DFT results

compound & space group & theory & result \\
\hline
(0001)-oriented Sc3MoO6 surface & R-3 & r2SCAN+U & specific surface energy 1.51 J/m^2 \\
La11ScZn12Si12 & R32 & DFT-r2SCAN & computed E_gap 0.00 eV \\
(SF6)(F2) & Cmcm & r2SCAN+rVV10 & cell volume per atom 12.9 Å3/atom \\
TlAuS2 & Pnnm & DFT-HSE06 & magnetic moment per atom 0.00 μB per atom \\